Computed values

Crystal & System & Theory & Remark & Result \\
\hline
CH3NH2 adsorbed on Al/Cu-terminated η2-CuAl(001) (axes b < c < a) & - & detailed balance with unit sticking on optB88-vdW//rev-vdW-DF2 & the same calculation in rev-vdW-DF2 missed its lab check on binding energies & common logarithm of the desorption rate coefficient k$_{des}$ in s⁻¹ at 200 °C 2.7; common logarithm of the desorption rate coefficient k$_{des}$ in s⁻¹ at 300 °C 5.1; common logarithm of the desorption rate coefficient k$_{des}$ in s⁻¹ at 400 °C 6.7 \\
As vacancy near the interface of Al$_{2}$O$_{3}$ on cation-terminated In$_{0.5}$Ga$_{0.5}$As(001) & 2.0 Å into the In0.5Ga0.5As from interface 1, the upper cation-terminated (001) face of In0.5Ga0.5As against Al2O3, at a site bonded to 2 Ga + 2 In & HSE06 & one site in one model & net spin moment of the cell at charge -2 1 μ_B; d$_{min}$(Ga-In) across the vacancy, q = -2 2.73 Å; largest Hirshfeld atomic magnetic moment, on In, in charge state -2 0.20 μ_B \\
amorphous In-Ga-Zn oxide (In:Ga:Zn = 10:1:1) & O atom (bonded to 3 In at 2.02 to 2.05 Å), defect-free, quenched sample 7 & r2SCAN & such values missed their lab check; a learned potential made the glass & ¹⁷O quadrupole coupling C_Q (eQV_zz/h) 3.57 MHz; η$_{Q}$ 0.34 \\
zincite (ZnO) & S-N pair (S$_{O}$–N$_{O}$), charge +2, spin 1/2, about C1 symmetry & DD-PBE0 on HSE06 geometries & - & sum of N atomic spin populations 0.42 electrons; sum of O atomic spin populations 0.12 electrons; sum of S atomic spin populations 0.34 electrons; sum of Zn atomic spin populations 0.12 electrons \\
O at an interstitial site near the interface between the MoS$_{2}$ monolayer and its amorphous SiO$_{2}$ overlayer & 7.8 Å into the amorphous SiO2 from interface 2, bonded to 1 O + 1 Si at charge 0, bonded to 2 Si at charge -2 & HSE06+D3(BJ) & one site in one model & net spin moment of the cell at charge -2 0.00 μ_B; O–Si bond length, the shortest bond of the O atom, in charge state -2 1.635 Å; Q(O) from IAO analysis, charge state -2 -0.92 e \\
SiO$_{2}$(101) (α-cristobalite, 4.9 single silanols/nm²) & band of the symmetric C-H stretch of CH3 bonded to Si (2 modes per cell) at the reacting site after the step O-H* + SiMe3(OMe) → O-SiMe2(OMe)* + CH4, 1.6 nm² cell & PBEsol & such values missed their lab check in r2SCAN+rVV10; the product may have lower forms & harmonic freq. (intensity-weighted avg.) 2953 1/cm \\
amorphous oxide of In and Zn in the atomic ratio 1:3 & O atom (bonded to 1 In and 3 Zn; 2.61 Å from the defect) at interstitial H (charge -1; as H on metal; nearest metals Zn at 1.6 Å, Zn at 2.4 Å, Zn at 2.4 Å, Zn at 2.7 Å and Zn at 3.2 Å) & LAK on r²SCAN geometries & such values missed their lab check; a learned potential made the glass; usually not the lowest form at this charge; includes a lasting rearrangement of the glass; the sign means little, as η is near 1 & ¹⁷O quadrupole coupling C_Q (eQV_zz/h) -1.71 MHz \\
amorphous oxide of In and Ga in the atomic ratio 2:1 & O atom (bonded to 3 In and 1 Ga at 1.97 to 2.23 Å), defect-free, quenched sample 8 & HSE06 on r²SCAN geometries & such values missed their lab check; a learned potential made the glass & ¹⁷O quadrupole coupling C_Q (eQV_zz/h) 1.69 MHz \\
the aqueous cleavage of the Si-Ge bond of Si(OH)2-Ge on an edge of a ten-atom cage cut from silicon and capped with H, as on a (100) face, with Si elsewhere (a cluster model of SiGe) by water & 3 further explicit waters, in pure water, associative path & PBE0-D3(BJ)/SMD//B3LYP-D4 & this method missed its lab check; ωB97M-V's barriers for Ge and SiGe are far above those from measured etch rates & largest free energy barrier at 25 °C measured from the reactants or any preceding minimum 50.3 kJ/mol; log10 of the Eyring rate constant per bond (s⁻¹) in pure water at 25 °C 4.0 \\
reaction Mo(CH2CHCH2)Cp(CO)2* → Mo(CH2CHCH2)(CO)2* + (Cp)* on Mo(110) precovered with 1.1 (Cp) per nm² & 1.75 nm² cell & harmonic transition-state theory on optB88-vdW//rev-vdW-DF2 & the same calculation in rev-vdW-DF2 missed its lab check on clean surfaces' barriers; it may split as it lands; the saddle has no imaginary mode on a rigid slab; a lower path may have been missed; DFT didn't follow the whole path; may be too fast, as any rise to the separated fragments isn't counted & log10(k$_{f}$/s⁻¹) at 200 °C -6.1; log10(k$_{f}$/s⁻¹) at 300 °C -2.8; log10(k$_{f}$/s⁻¹) at 400 °C -0.4 \\
α-GaN & vacancy-B pair (V$_{N}$–B$_{Ga}$), charge +3, Cs symmetry, local vibrational mode: the 4th highest of 9 & r2SCAN & may lie within the host's longitudinal optical band & fraction of the mode's kinetic energy localized on the defect's B atom 0.61; modal KE fraction (N neighbour, 1.53 Å from defect B) 0.12; KE(N)/KE(mode) for N at 1.52 Å from defect B (higher ratio of 2 such atoms) 0.09; fraction of the mode's kinetic energy on an N atom 1.52 Å from the defect's B (smaller fraction of 2 such atoms) 0.09; angle of the mode eigenvector to the crystallographic c axis at the defect's boron atom 72 ° \\
out-diffusion of N toward the ferromagnetic Ni(111) surface & the most weakly bound atom of an adsorbed layer of 4.2 N atoms/nm² (2 per cell), with the others left on the surface, from its most stable site 2.15 to 4.3 Å deep to that up to 2.15 Å deep & rev-vdW-DF2 + harmonic transition-state theory & not checked against measurements & log10 k (k in s⁻¹) at 200 °C -5.1; log10 k (k in s⁻¹) at 300 °C -2.0; log10 k (k in s⁻¹) at 400 °C 0.3 \\
a regular Si-Si bond with added 2 F near the interface of SiO2 on relaxed Si0.25Ge0.75(001) & 0.7 Å into the Si0.25Ge0.75 from interface 2 & HSE06 & one site in one model; shallow levels aren't counted & charge state with the lowest formation energy at every Fermi level in the Si$_{0.25}$Ge$_{0.75}$ gap 0.00 e \\
amorphous In-Ga oxide (In:Ga = 1:2) & Ga atom (bonded to 4 O at 1.84 to 1.87 Å), defect-free, quenched sample 7 & r2SCAN & such values missed their lab check; a learned potential made the glass & ⁷¹Ga C_Q 12.6 MHz; η$_{Q}$ 0.72 \\
melt-quenched amorphous InGaZnO$_{4}$ (quench rate 3 K/ps) & Zn atom (bonded to 4 O; 3.46 Å from the defect) at interstitial H (charge -1; as H on metal; nearest metals Ga at 1.8 Å, In at 1.9 Å, Ga at 2.6 Å, In at 2.8 Å and Zn at 3.5 Å) & r2SCAN & not checked against measurements; a learned potential made the glass; usually not the lowest form at this charge; includes a lasting rearrangement of the glass; without the cell's charged background, about 0.2 eV higher per unit of positive charge; with the core hole its sign may differ & initial-state Zn 1s core-level binding energy shift relative to the Zn average in the defect-free film -0.01 eV; initial-state ΔBE(Zn 1s) vs. the same atom without the defect 0.06 eV \\
GaP (F-43m) with Si on 3.12% of the Ga sites (7.7×10²⁰ cm⁻³) & periodic array of neutral dopants, at the undoped r2SCAN lattice, no spin-orbit coupling & LAK on r²SCAN geometries & not checked against measurements & height of the Fermi level above the conduction band bottom for rigid-band doping of the pure crystal to the same free-electron density 0.212 eV; density of states at the Fermi energy for a rigid-band model of the pristine host with equal electron density 5.9e+21 per eV per cm³ \\